DFT results

| formula | symmetry | experiment | theory | result |
|---|---|---|---|---|
| La3Co2Sn7 | Cmmm | - | r²SCAN | mean La Bader volume 23.6 Å3; mean Co Bader volume 16.4 Å3; mean Sn Bader volume 27.6 Å3 |
| Cs2CrTiS4 | Fddd, No. 70 | - | r2SCAN+rVV10 | conduction-band effective mass 1.80 m_0 |
| Ca2NAt | R-3m, No. 166 | - | r²SCAN | N 2p electron count per atom (filled states) 4.9; barycentre of the filled part of the N 2p band referenced to the valence band edge E_v -0.78 eV; At 6p electron count per atom (filled states) 5.7; barycentre of the filled part of the At 6p band referenced to the valence band edge E_v -2.88 eV |
| Re6CoPd | P-6m2, No. 187 | - | r²SCAN | net magnetic moment μ 0.0 μ_B/atom |
| GeV3O9 | Cc | - | r2SCAN+U | N_V (300 K) 2.5e+20 per cm³; spacing between the uppermost valence band and the next one of like spin 0.06 eV; energy spacing ΔE between the α- and β-spin valence-band tops 2.11 eV |
| CaMg2Ga2 | I4/mmm, No. 139 | - | r²SCAN | PDOS(E_F) of calcium 3d orbitals per eV per atom of Ca 0.42; PDOS(E_F) of gallium 4s orbitals per eV per atom of Ga 0.027; PDOS(E_F) of gallium 4p orbitals per eV per atom of Ga 0.82 |
| MgAgBi | R3m, No. 160 | - | r2SCAN+rVV10 | real permittivity ε′ at 633 nm -0.27; ε_2 at 633 nm 25 |
| Sc2NiGa | Fm-3m, No. 225 | - | r²SCAN | interband imaginary permittivity ε″ at 3 eV 13; interband imaginary permittivity ε″ at 5 eV 8.6 |
| BaLa3 | P4/mmm | - | r²SCAN | Ba 5p electron count per atom (filled states) 6.0; occupied Ba 5p band centre relative to E_F -14.45 eV; La 5d electron count per atom (filled states) 2.3; occupied La 5d band centre relative to E_F -0.94 eV; La 4f electron count per atom (filled states) 0.1; occupied La 4f band centre relative to E_F -0.69 eV |
| Pt2TiAl | Pmmn | - | r²SCAN | compression modulus 209 GPa |
| YCu3S3 | R-3 | YCu3S3 (trigonal, P-3): band gap = 1.78 eV (conductivity) | r²SCAN | E_g (r2SCAN, no SOC) 1.51 eV |
| γ-Cu3Sn | - | - | r²SCAN | plasma frequency 7.90 eV; Fermi velocity v_F (rms) 12.7 ×10⁵ m/s; ρ_0 × λ 10.1 ×10⁻¹⁶ Ω m² |